Calculated properties

1. MnSSe in R3m, at 300 K: r²SCAN+rVV10 lattice thermal conductivity 26 W m-1 K-1, κL (isotopically pure) 27 W m-1 K-1, lattice thermal conductivity including grain-boundary scattering (100 nm grains) 14 W m-1 K-1, lattice component of thermal diffusivity 14 mm²/s, isochoric heat capacity per unit volume 1.89 MJ/(m³ K), heat-capacity-weighted anharmonic linewidth (% of frequency) 0.41
2. AlCu3 in Pmmn, at 300 K: r²SCAN (remark: metallic, and in good metals electrons carry most of the heat; the lattice part leaves out scattering by electrons, so may be too high) electronic thermal conductivity from the Wiedemann–Franz law at 300 K 170 W m-1 K-1, a-axis lattice thermal conductivity 7.1 W m-1 K-1, b-axis lattice thermal conductivity 7.4 W m-1 K-1, lattice thermal conductivity along the c axis 6.4 W m-1 K-1
3. CHf2N4 in P-3m1: r²SCAN a-axis CTE at 300 K 6.7 ppm/°C, thermal expansion coefficient along the b axis at 300 K 6.7 ppm/°C, c-axis CTE at 300 K 8.0 ppm/°C
4. MoSi2-type PdTi2, at 300 K: r²SCAN (remark: metallic, and in good metals electrons carry most of the heat; the lattice part leaves out scattering by electrons, so may be too high) electronic thermal conductivity from the Wiedemann–Franz law at 300 K 47 W m-1 K-1, lattice thermal conductivity 10 W m-1 K-1, κL (isotopically pure) 10 W m-1 K-1, lattice thermal conductivity including grain-boundary scattering (100 nm grains) 6.0 W m-1 K-1, lattice component of thermal diffusivity 4.1 mm²/s, isochoric heat capacity per unit volume 2.41 MJ/(m³ K), heat-capacity-weighted anharmonic linewidth (% of frequency) 1.5
5. As2La4O4S5 in P1, mobile holes (h⁺): HSE06+SOC (PF/τ)_max (300 K) 7.4 ×10¹⁰ W/(m K² s), (PF/τ)_max (600 K) 11 ×10¹⁰ W/(m K² s), (PF/τ)_max (900 K) 13 ×10¹⁰ W/(m K² s)
6. ordered Hg0.5Cd0.5Te0.5Se0.5 in R3m, at 300 K: r²SCAN+rVV10 phonon frequency at which cumulative κ_lat reaches 50% of the total 33 cm⁻¹, phonon frequency at which cumulative κ_lat reaches 90% of the total 84 cm⁻¹
7. MnP2O6 in C2/c, at 600 K: r²SCAN+U intragranular κ_lat along the a axis (grain size 100 nm) 1.4 W m-1 K-1, grain-interior phonon thermal conductivity parallel to b at 100 nm grain size 1.3 W m-1 K-1, κL ∥ c (within one 100 nm grain) 4.1 W m-1 K-1
8. anti-bixbyite Be3N2: r²SCAN gravimetric heat capacity at constant volume (298 K) 1.13 kJ/(kg K)
9. Bi12O20Si in I23: r²SCAN bismuth phonon band centre 105 cm⁻¹, silicon phonon band centre 545 cm⁻¹, oxygen phonon band centre 378 cm⁻¹
10. FNa5O16Si4Y4 in I-4, mobile holes (h⁺): HSE06+SOC (remark: The holes are so heavy that they may hop rather than move in bands, which the calculation assumes) Seebeck coefficient at 300 K and a carrier concentration of 1e+18 cm⁻³ 765 uV/K, Seebeck coefficient at 300 K and a carrier concentration of 1e+19 cm⁻³ 567 uV/K, Seebeck coefficient at 300 K and a carrier concentration of 1e+20 cm⁻³ 370 uV/K, Seebeck coefficient at 300 K and a carrier concentration of 1e+21 cm⁻³ 185 uV/K
11. tavorite-type FLiNiO4S: r²SCAN+U 1D u_rms(Li) at 298 K 0.141 Å, 1D u_rms(Ni) at 298 K 0.086 Å, 1D u_rms(S) at 298 K 0.084 Å, 1D u_rms(O) at 298 K 0.109 Å, 1D u_rms(F) at 298 K 0.103 Å
12. betaII-Li2MnO4Si, at 600 K: r²SCAN+U lattice thermal conductivity 4.7 W m-1 K-1, κL (isotopically pure) 4.7 W m-1 K-1, lattice thermal conductivity including grain-boundary scattering (100 nm grains) 3.6 W m-1 K-1, lattice component of thermal diffusivity 1.3 mm²/s, isochoric heat capacity per unit volume 3.53 MJ/(m³ K), heat-capacity-weighted anharmonic linewidth (% of frequency) 3.3
13. BaCaAs2 in P-6m2: r²SCAN+rVV10 phonon band centre 132 cm⁻¹, TD derived from the average phonon frequency 253 K, widest gap in the phonon density of states 29 cm⁻¹, E_ZPE 24.5 meV per atom, gravimetric heat capacity at constant volume (298 K) 0.293 kJ/(kg K)
14. monoclinic AgS2Sb in C2/c: r²SCAN+SOC intrinsic conductivity per unit relaxation time (σ/τ) at T = 900 K 0.00075 ×10¹⁸ per Ω m s
15. MgO20Ru4Sr10 in I4/m: r²SCAN and HSE06 static εr 31.7
16. CN2OSr2 in R-3m, mobile holes (h⁺): HSE06+SOC Seebeck coefficient at 600 K and a carrier concentration of 1e+18 cm⁻³ 756 uV/K, Seebeck coefficient at 600 K and a carrier concentration of 1e+19 cm⁻³ 558 uV/K, Seebeck coefficient at 600 K and a carrier concentration of 1e+20 cm⁻³ 362 uV/K, Seebeck coefficient at 600 K and a carrier concentration of 1e+21 cm⁻³ 184 uV/K